| Compound | Functional | Formation energy from the elements [eV atom⁻¹] |
|---|---|---|
| NaCl-type tin monophosphide | r2SCAN | 0.00 |